- TiRuIrAl [P4mm], uniaxially strained by -1% along [110]: DFT-r2SCAN strain energy per atom 1.638 meV/atom, axial stress under uniaxial loading (tensile positive) -3.265 GPa
- ordered Hf0.25Ti0.75O2 [P2], uniaxially strained by +2% along [001]: DFT-PBEsol strain energy per atom 3.192 meV/atom, axial stress under uniaxial loading (tensile positive) 4.992 GPa
- Cu3Ni [I4/mmm], +2% uniaxial strain along [100]: MEAM (force field) strain energy per atom 1.328 meV/atom, axial stress under uniaxial loading (tensile positive) 1.883 GPa
- tin monoxide [Pmn2_1], strained +5.4% in shear between [001] and [100]: PBE+D3 (remark: doubtful: it relaxed to a cell whose proportions differ from the given one's by over 8%) strain energy per atom 4.200 meV/atom, shear stress component 1.230 GPa
- K2BaSi4 [Ima2], under biaxial strain of +0.75% in the (001) plane: DFT-PBE strain energy per atom 0.351 meV/atom, mean in-plane normal stress in the tension-positive convention 0.238 GPa
- CdZnSe2 [P3m1], +1.5% uniaxial strain along [0001], other dimensions held: Stillinger-Weber (force field) strain energy per atom 1.674 meV/atom, axial stress under uniaxial loading (tensile positive) 1.434 GPa
- KPtS6I [P312], +1.5% biaxial strain in the (10-10) plane, other dimensions held: DFT-PBEsol strain energy per atom 1.856 meV/atom, mean in-plane normal stress in the tension-positive convention 0.716 GPa
- RuNi [P4/mmm], strained +1.5% in shear between [001] and [100]: PET-OMAD-S (machine-learned potential) strain energy per atom 1.480 meV/atom, shear stress component 2.646 GPa
- Rh2O3(II)-type indium oxide, uniaxially strained by -2.4% along [001]: DFT-PBEsol strain energy per atom 4.561 meV/atom, axial stress under uniaxial loading (tensile positive) -4.686 GPa
- zirconium disulfide [Pca2_1], uniaxially strained by -1.5% along [100]: PET-OMAD-S (machine-learned potential) strain energy per atom 1.868 meV/atom, axial stress under uniaxial loading (tensile positive) -2.034 GPa
- NaLiIr2O4 [P2/m], +1.2% biaxial strain in the (010) plane: DFT-PBE strain energy per atom 1.943 meV/atom, mean in-plane normal stress in the tension-positive convention 2.521 GPa
- Na2BaMgPNO8 [P3], uniaxially strained by +2.4% along [11-20]: DFT-PBE strain energy per atom 2.090 meV/atom, axial stress under uniaxial loading (tensile positive) 2.466 GPa
- Pt3Cu [Pmmm], uniaxially strained by -2.4% along [001]: MEAM (force field) strain energy per atom 4.311 meV/atom, axial stress under uniaxial loading (tensile positive) -4.240 GPa
- hafnium silicon selenide [P4/nmm], under biaxial strain of -1% in the (001) plane: DFT-r2SCAN (remark: doubtful) strain energy per atom -2.725 meV/atom
- La2Co3 [Cmce], under uniaxial strain of +2.4% in the [001] direction, other dimensions fixed: PET-OMat-S (machine-learned potential) strain energy per atom 2.699 meV/atom, axial stress under uniaxial loading (tensile positive) 1.881 GPa
- HfPtS4 [P2/m], under biaxial strain of +0.8% in the (001) plane: DFT-PBEsol (remark: doubtful: it includes the strain energy of another functional's geometry) strain energy per atom 0.198 meV/atom